Simulation summary

formula; case; functional; remark; bond dissociation energy (BDE) at 0 K [eV]
the gas-phase dissociation RuEt(CO)2 → Ru(CO)2 + C2H5; -; CCSD(T)//ωB97X-D3(BJ); not checked against measurements; 2.49
gas-phase dissociation InMe2(NCO) → InMe(NCO) + CH3; -; B2GP-PLYP-D3(BJ)//ωB97X-D3(BJ); not checked against measurements; 2.61
gas-phase dissociation YH(NHMe)2 → Y(NHMe)2 + H; -; ωB97M-V//ωB97X-D3(BJ); not checked against measurements; 3.14
gas-phase dissociation Ir(acac)(CO) → Ir(acac) + CO; acac: acetylacetonato; B2GP-PLYP-D3(BJ)//ωB97X-D3(BJ); not checked against measurements; 3.26
the gas-phase dissociation ZnCl2(CO) → ZnCl2 + CO; -; r²SCAN-D4//ωB97X-D3(BJ); not checked against measurements; 0.19
splitting of a free V(O)H₃ molecule into neutral V(O)H₂ and H fragments; -; r²SCAN-D4//ωB97X-D3(BJ); not checked against measurements; 2.26
gas-phase dissociation Mo(OMe)4 → Mo(OMe)3 + OCH3; -; ωB97M-V//ωB97X-D3(BJ); "not checked against measurements; a ground state's spin is unsure"; 3.14
splitting of a free IrBr(CO)₂ molecule into neutral Ir(CO)₂ and Br fragments; -; r²SCAN-D4//ωB97X-D3(BJ); "not checked against measurements; includes a large, rough spin-orbit shift"; 3.66
splitting of a free CHF₂Cl molecule into neutral CHF₂ and Cl fragments; -; CCSD(T)//ωB97X-D3(BJ); not checked against measurements; 3.64
gas-phase dissociation SnMe(OMe)2 → SnMe(OMe) + OCH3; -; B2GP-PLYP-D3(BJ)//ωB97X-D3(BJ); not checked against measurements; 1.79
the gas-phase dissociation Ir(allyl)(CO)2 → Ir(CO)2 + allyl; -; r²SCAN-D4//ωB97X-D3(BJ); not checked against measurements; 3.41
the gas-phase dissociation HfF2 → HfF + F; -; CCSD(T)//ωB97X-D3(BJ); "not checked against measurements; the spin-orbit correction may lower a closed shell slightly too much"; 6.80
gas-phase dissociation Nb(NtBu)(NEt2)2 → Nb(NtBu)(NEt2) + NEt2; -; ωB97M-V//ωB97X-D3(BJ); "not checked against measurements; a ground state's spin is unsure"; 3.95
the gas-phase dissociation Mo(PMe3)2 → Mo(PMe3) + PMe3; -; ωB97M-V//ωB97X-D3(BJ); "not checked against measurements; a ground state's spin is unsure"; 1.09
splitting of a free TiHCl₂ molecule into neutral TiHCl and Cl fragments; -; r²SCAN-D4//ωB97X-D3(BJ); not checked against measurements; 4.80
splitting of a free SiHBr₂I molecule into neutral SiHBr₂ and I fragments; -; PBE0-D3(BJ)//ωB97X-D3(BJ); not checked against measurements; 3.03